First-principles data

Compound  Space group  Case  Functional  Remark  Result
a-InGaZnO (In:Ga:Zn = 4:1:1)  -  In atom (bonded to 6 O; 2.93 Å from the defect) at interstitial H (charge +1; as a hydroxyl; nearest metals Zn at 2.3 Å, In at 2.6 Å, Ga at 2.7 Å, In at 2.7 Å and In at 2.9 Å)  HSE06 on r2SCAN geometries  such values missed their lab check, which had only other elements; a learned potential made the glass; includes a lasting rearrangement of the glass  quadrupole coupling C_Q of ¹¹⁵In -244 MHz
wurtzite BeO  -  oxygen vacancy, ground-state structure at each charge state q  HSE06  not checked against measurements  lowest principal value of the elastic dipole (positive if it expands the crystal) (charge +2, Fermi level at the valence band top) 5.0 eV; middle principal value of the elastic dipole (positive if it expands the crystal) (charge +2, Fermi level at the valence band top) 5.0 eV; highest principal value of the elastic dipole (positive if it expands the crystal) (charge +2, Fermi level at the valence band top) 13.9 eV
a-InGaZnO (In:Ga:Zn = 3:2:1)  -  O atom (bonded to 1 In and 2 Ga; 2.62 Å from the defect) at an O vacancy (charge +2; the missing O was bonded to 3 In and 1 Ga; nearest metals Ga at 2.1 Å, In at 2.3 Å, In at 2.4 Å, In at 2.8 Å and Zn at 2.9 Å)  r²SCAN  not checked against measurements; a learned potential made the glass; includes a lasting rearrangement of the glass; without the cell's charged background, about 0.2 eV higher per unit of positive charge; with the core hole its sign may differ  initial-state O 1s binding-energy shift (relative to its element's mean in the defect-free film) -0.44 eV; initial-state O 1s binding-energy shift (relative to the same atom without the defect) 0.16 eV
gaseous GeCp2⁺  -  doublet, in loosely held pieces, cation of: bis(cyclopentadienyl)germanium  ωB97X-D3(BJ)  -  shortest Ge-C distance 2.219 Å
gas-phase ion-pair formation e⁻ + SiMe2I2 → SiMe2I⁺ + I⁻ + e⁻  -  -  B2GP-PLYP-D3(BJ)//ωB97X-D3(BJ)  not checked against measurements  thermochemical threshold energy at 0 K 6.95 eV
interstitially incorporated Mo in amorphous HfAl2O5  -  net charge +5, Fermi energy at midgap, cell average over ground-state sites  r²SCAN  not checked against measurements; a learned potential made the glass  solution energy (against bulk Mo) 3.46 eV; solution energy (against a free Mo atom) -2.16 eV
atomic Cl adsorbed on bare θ-TaN(0001), ending in Ta  -  coverage 1.12 per nm²  vdW-DF2  the same calculation in r2SCAN+rVV10 missed its lab check; the surface is metastable, as it has a lower form  adsorption energy (negative if bound) -4.49 eV; adsorption energy (against half a free Cl2 molecule) -3.35 eV
one F atom replacing one O atom in amorphous Ga-Zn oxide (Ga:Zn atomic ratio 1:2)  -  where the host O had one 1.85 Å bond to Ga and three bonds to Zn of 1.97, 2.02 and 2.12 Å  DD-PBE0  a learned potential made the glass; not checked against measurements; one site in one model  transition level below conduction band (+1/-1) 0.30 eV
gaseous SnH2(SiMe3)  -  name: dihydrido(trimethylsilyl)tin  ωB97M-V//ωB97X-D3(BJ)  not checked against measurements  adiabatic ionization energy 6.59 eV
reaction Pt(CH3)2(CO)2(g) + SiH4(g) → Pt(SiH3)(CH3)(CO)2(g) + CH4(g)  -  -  PW6B95-D3(BJ)//ωB97X-D3(BJ)  not checked against measurements  transition-state enthalpy at 298 K (relative to the separated reactants, singlet path, step 2 of 2) 101.5 kJ/mol
asymmetric 21.8° grain boundary (1 -5 3)/(1 -17 5) (Σ21) in fluorite NiSi2  -  -  r²SCAN  -  radius of the largest interstitial hole, to the nearest nucleus 2.47 Å
PH2* dissociation to PH* + H* over the hexagonal MoSi2(10-11) surface with Si termination  -  -  rev-vdW-DF2  this method missed its lab check; the surface itself rearranges; the saddle is mainly another motion than the bond's breaking  activation barrier from the adsorbed reactant 0.77 eV
an adlayer of tmeda on Ni/Si-terminated NiSi(010) (axes b < a < c)  -  1.16 nm² cell, tmeda: tetramethylethylenediamine  optB88-vdW//rev-vdW-DF2  not checked against measurements  mean adsorption energy per adsorbate (negative if bound) (1.7 per nm²) -1.23 eV; mean adsorption energy per adsorbate (negative if bound) (2.6 per nm²) -1.18 eV
Al adatom on the Al/Cu-terminated (100) surface of C2/m CuAl  -  ideally cut slab, termination of lowest surface energy, bulk cell with β = 125°  RPBE + transition-state theory with r2SCAN vibrations  the same calculation in r2SCAN missed its lab check on pure metals' adatoms; this ideal face wouldn't be stable in equilibrium  log10 of the defect's own diffusion coefficient in cm²/s at 300 °C (along [0-10]) -3.9; log10 of the surface mass-transport diffusivity δD in cm³/s at 100 °C (along [0-10], stoichiometric crystal) -17.5; log10 of the surface mass-transport diffusivity δD in cm³/s at 300 °C (along [0-10], stoichiometric crystal) -14.7; log10 of the surface mass-transport diffusivity δD in cm³/s at 400 °C (along [0-10], stoichiometric crystal) -14.0
bare W(110)  -  inhibitor layer of 1-hexyne (bound by BuCCH → C6H9* + ½ H2), 1.48 nm² cell, 0.7 molecules per nm²  r2SCAN+rVV10  -  work function 4.43 eV
ScN  Fm-3m  1/2[110](001) slip, interplanar spacing 2.25 Å at the slip plane  r²SCAN  not checked against measurements  unstable stacking fault energy (relaxed only along the normal) 2522 mJ/m²; fraction of the slip at the energy's maximum (relaxed only along the normal) 0.5; greatest restoring stress (relaxed only along the normal) 28.68 GPa
Pd3Tl2S2  R-3m  r2SCAN structure  LAK + Boltzmann transport with a constant relaxation time  the same calculation in r2SCAN missed its lab check on Hall coefficients for a constant mean free path; a component's sign depends on the scattering that is assumed  ordinary weak-field Hall coefficient at 295 K (negative if electron-like) (field along a) -4.74 ×10⁻¹⁰ m³/C; ordinary weak-field Hall coefficient at 295 K (negative if electron-like) (field along c) -0.210 ×10⁻¹⁰ m³/C; ordinary weak-field Hall coefficient at 295 K (negative if electron-like) (averaged over directions) -3.23 ×10⁻¹⁰ m³/C
SiMe3(NHSiMe3) adsorbed on hydroxylated α-Al2O3(0001), with 15.3 bridging OH per nm²  -  coverage 0.73 per nm², intact  r2SCAN+rVV10  -  deformation energy of the surface 0.02 eV; deformation energy of the adsorbate 0.09 eV; interaction energy of the deformed adsorbate and surface -0.90 eV; nonlocal dispersion term of the adsorption energy -0.52 eV
amorphous In-Zn oxide (In:Zn = 1:3)  -  In atom (bonded to 5 O; 3.13 Å from the defect) at interstitial H (charge +1; as a hydroxyl; nearest metals Zn at 2.4 Å, Zn at 2.5 Å, Zn at 2.6 Å, In at 2.7 Å and Zn at 2.8 Å)  LAK on r2SCAN geometries  such values missed their lab check, which had only other elements; a learned potential made the glass; includes a lasting rearrangement of the glass  quadrupole coupling C_Q of ¹¹⁵In 95 MHz
a-InGaZnO (In:Ga:Zn = 1:1:2)  -  Zn atom (bonded to 4 O; 3.56 Å from the defect) at an O vacancy holding one H (charge +1; as H on metal; the missing O was bonded to 1 In, 1 Ga and 2 Zn; nearest metals Zn at 2.0 Å, Zn at 2.0 Å, In at 2.2 Å, Ga at 2.5 Å and Zn at 3.4 Å)  r²SCAN  not checked against measurements; a learned potential made the glass; without the cell's charged background, about 0.2 eV higher per unit of positive charge; with the core hole its sign may differ  initial-state Zn 1s binding-energy shift (relative to its element's mean in the defect-free film) -0.10 eV; initial-state Zn 1s binding-energy shift (relative to the same atom without the defect) 0.06 eV
OH-terminated α-cristobalite SiO2(101) with 4.9 OH nm⁻² as single silanols  -  reaction O-H* + TiI4 → O-TiI3* + HI (first ligand exchange), simulation box cross-sectional area: 1.63 nm2  HSE06-D3(BJ)//r2SCAN+rVV10  -  theoretical gap of the thin slab with its surface states (before the step) 7.75 eV; highest occupied level of the slab (before the step, relative to vacuum) -9.20 eV; lowest unoccupied level of the slab (before the step, relative to vacuum) -1.44 eV; theoretical gap of the thin slab with its surface states (after the step, with any gaseous product gone) 3.46 eV; highest occupied level of the slab (after the step, with any gaseous product gone, relative to vacuum) -7.43 eV; lowest unoccupied level of the slab (after the step, with any gaseous product gone, relative to vacuum) -3.97 eV
indium zinc oxide (amorphous, 5 In per 1 Zn)  -  O atom (bonded to 4 In; 3.95 Å from the defect) at interstitial H (charge -1; as a hydroxyl; nearest metals In at 2.4 Å, In at 2.7 Å, In at 2.7 Å, In at 2.7 Å and In at 2.8 Å)  LAK on r2SCAN geometries  such values missed their lab check; a learned potential made the glass; it may ionize in a larger cell; metals trap two of the electrons, and in HSE06 such forms are almost never as stable as charge +1  quadrupole coupling C_Q of ¹⁷O -1.51 MHz
Si3Ge (P-4m2) with a substitutional Sb concentration of 3.8×10²⁰/cm³ (3.12% of Ge lattice sites)  -  non-SOC calculation, ordered alloy host at its undoped r2SCAN lattice constants, periodic neutral impurity array  r²SCAN  not checked against measurements; the sampled k-points may miss some valleys  Fermi level above the conduction band edge 0.307 eV
an O vacancy with added H near the interface of amorphous Al2O3 on amorphous In3GaZn2O8  -  5.2 Å into the amorphous Al2O3 from interface 1  TASK  one site in one model; shallow levels aren't counted; the passivant doesn't stay bonded at the defect; includes a wider rearrangement of the stack  stable charge with the Fermi level at the VBM of amorphous In3GaZn2O8 3 e; stable charge with the Fermi level at the CBM of amorphous In3GaZn2O8 1 e